DFT results

- monoclinic LaYNa2O4 (P2/m): MACE-MPA-0 (machine-learned potential) isotropic shear modulus μ (Hill approximation) 43.50 GPa, E_Hill 107.9 GPa, Poisson's ratio from the Hill-averaged bulk and shear moduli 0.240, speed of sound (longitudinal, polycrystalline) 5.292 km s⁻¹, polycrystalline transverse sound velocity 3.093 km s⁻¹, Debye temperature Θ_D from the average sound velocity 410.3 K
- Mg3Hg4Se7 (R3m): DFT-r2SCAN isotropic shear modulus μ (Hill approximation) 14.99 GPa, E_Hill 40.88 GPa, C11 74.67 GPa, C12 39.52 GPa, C13 34.82 GPa, C33 79.86 GPa
- cubic Al2AuPd (Fm-3m): PET-MAD-S 1.6 (machine-learned potential) isotropic shear modulus μ (Hill approximation) 27.49 GPa, E_Hill 77.52 GPa, highest Γ-point phonon frequency of the simulation cell 263.1 cm^-1, relative energy E_rel (reference: P-3m1 structure) -73.08 meV/atom, Poisson's ratio from the Hill-averaged bulk and shear moduli 0.410
- Cs6H2ClF3 (Cm): DFT-r2SCAN isotropic shear modulus μ (Hill approximation) 7.90 GPa, E_Hill 20.30 GPa, Poisson's ratio from the Hill-averaged bulk and shear moduli 0.285, speed of sound (longitudinal, polycrystalline) 2.573 km s⁻¹, polycrystalline transverse sound velocity 1.412 km s⁻¹
- tetragonal Sn4PdNiFe2Ta4 (I-4): MACE-MPA-0 (machine-learned potential) isotropic shear modulus μ (Hill approximation) 60.04 GPa, E_Hill 162.8 GPa, C11 280.0 GPa, C12 142.7 GPa, C13 138.2 GPa, C33 291.1 GPa
- monoclinic HgCu2GeSeS2Te (Cm), at the lattice parameters of Cu2HgSiSeS2Te: DFT-PBEsol isotropic shear modulus μ (Hill approximation) 22.42 GPa, E_Hill 61.29 GPa, Poisson's ratio from the Hill-averaged bulk and shear moduli 0.367, speed of sound (longitudinal, polycrystalline) 4.069 km s⁻¹, polycrystalline transverse sound velocity 1.864 km s⁻¹, Debye temperature Θ_D from the average sound velocity 224.6 K
- trigonal Pd2Pt7 (P-31m): PET-OMat-S (machine-learned potential) isotropic shear modulus μ (Hill approximation) 40.42 GPa, E_Hill 114.5 GPa, C11 298.0 GPa, C12 198.0 GPa, C13 186.2 GPa, C33 306.5 GPa
- trigonal ZnHgCd4Se6 (P3m1): Stillinger-Weber (force field) isotropic shear modulus μ (Hill approximation) 28.18 GPa, E_Hill 72.29 GPa, C11 98.77 GPa, C12 38.10 GPa, C13 32.57 GPa, C33 94.99 GPa
- tetragonal Cu3FeTa4 (P4/mmm), at the lattice parameters of Zr4FeCu3: SevenNet-0 (machine-learned potential) (remark: doubtful: it relaxed to a cell whose proportions differ from the given one's by over 8%) isotropic shear modulus μ (Hill approximation) 25.68 GPa, E_Hill 71.92 GPa, C11 147.1 GPa, C12 134.8 GPa, C13 110.2 GPa, C33 117.2 GPa
- monoclinic TaI3Br (C2/m): rVV10 isotropic shear modulus μ (Hill approximation) 9.96 GPa, E_Hill 25.63 GPa, Poisson's ratio from the Hill-averaged bulk and shear moduli 0.287
- trigonal CoSb2O6 (P-31m): DFT-PBEsol isotropic shear modulus μ (Hill approximation) 58.77 GPa, E_Hill 155.4 GPa, C11 292.4 GPa, C12 159.5 GPa, C13 83.31 GPa, C33 165.0 GPa
- rhombohedral AlCr2YO6 (R3): HSEsol isotropic shear modulus μ (Hill approximation) 106.1 GPa, E_Hill 274.3 GPa, C11 381.8 GPa, C12 182.8 GPa, C13 143.2 GPa, C33 302.9 GPa
- tetragonal Rh5Ag2 (I4/mmm): PET-OMat-S (machine-learned potential) isotropic shear modulus μ (Hill approximation) 81.73 GPa, E_Hill 211.6 GPa, C11 336.3 GPa, C12 81.82 GPa, C13 121.6 GPa, C33 230.3 GPa
- Na2ZrSeO6 (R-3): MACE-MPA-0 (machine-learned potential) isotropic shear modulus μ (Hill approximation) 64.45 GPa, E_Hill 166.8 GPa, C11 242.0 GPa, C12 87.47 GPa, C13 84.27 GPa, C33 219.9 GPa
- orthorhombic Ni3W (Pmmn): PET-OMat-S (machine-learned potential) isotropic shear modulus μ (Hill approximation) 102.5 GPa, E_Hill 269.9 GPa, Poisson's ratio from the Hill-averaged bulk and shear moduli 0.316, speed of sound (longitudinal, polycrystalline) 5.498 km s⁻¹, polycrystalline transverse sound velocity 2.850 km s⁻¹, Debye temperature Θ_D from the average sound velocity 416.7 K
- Pb4CdS5 (Immm): PET-OMat-S (machine-learned potential) isotropic shear modulus μ (Hill approximation) 20.02 GPa, E_Hill 53.48 GPa, Poisson's ratio from the Hill-averaged bulk and shear moduli 0.336, speed of sound (longitudinal, polycrystalline) 3.383 km s⁻¹, polycrystalline transverse sound velocity 1.682 km s⁻¹, Debye temperature Θ_D from the average sound velocity 190.0 K
- trigonal Sn2AgAuPd (P3m1): PET-OMat-S (machine-learned potential) isotropic shear modulus μ (Hill approximation) 8.87 GPa, E_Hill 25.66 GPa, C11 91.33 GPa, C12 81.09 GPa, C13 64.38 GPa, C33 119.3 GPa
- Zn3SiO2F6 (P-3m1): SevenNet-l3i5+D3(BJ) (machine-learned potential) isotropic shear modulus μ (Hill approximation) 22.90 GPa, E_Hill 58.94 GPa, C11 91.05 GPa, C12 47.88 GPa, C13 25.71 GPa, C33 55.84 GPa
- orthorhombic Cu2Nb (Immm): PET-OMat-S (machine-learned potential) (remark: doubtful: it relaxed to a cell whose proportions differ from the given one's by over 8%) isotropic shear modulus μ (Hill approximation) 44.72 GPa, E_Hill 122.7 GPa, Poisson's ratio from the Hill-averaged bulk and shear moduli 0.372, speed of sound (longitudinal, polycrystalline) 5.032 km s⁻¹, polycrystalline transverse sound velocity 2.269 km s⁻¹, Debye temperature Θ_D from the average sound velocity 315.9 K
- monoclinic GaInB2As4 (Cm): DFT-PBEsol isotropic shear modulus μ (Hill approximation) 56.80 GPa, E_Hill 140.7 GPa, median optical transition energy 3.474 eV, Poisson's ratio from the Hill-averaged bulk and shear moduli 0.238, hardness (Vickers, empirical estimate) 8.577 GPa, speed of sound (longitudinal, polycrystalline) 5.435 km s⁻¹
- rhombohedral MoNb4 (R-3m): PET-OMat-S (machine-learned potential) isotropic shear modulus μ (Hill approximation) 23.96 GPa, E_Hill 68.91 GPa, C11 218.0 GPa, C12 167.9 GPa, C13 171.9 GPa, C33 204.0 GPa
- half-Heusler SnNiHf: BLYP isotropic shear modulus μ (Hill approximation) 73.24 GPa, E_Hill 183.9 GPa, C11 225.8 GPa, C12 74.96 GPa, C44 71.82 GPa [experiment: shear modulus 65.9 GPa (half-Heusler, isotropic polycrystal, printed as c44, RUS), Young's modulus 161.1 GPa (half-Heusler, polycrystal, hot-pressed, RUS)]
- antifluorite Li2S: PBEsol+D3(BJ) isotropic shear modulus μ (Hill approximation) 35.64 GPa, E_Hill 85.48 GPa, C11 91.15 GPa, C12 25.45 GPa, C44 37.64 GPa
- rhombohedral Ga7P6Sb (R3m): PET-OMat-S (machine-learned potential) isotropic shear modulus μ (Hill approximation) 40.74 GPa, E_Hill 101.8 GPa, C11 126.9 GPa, C12 38.03 GPa, C13 35.28 GPa, C33 140.1 GPa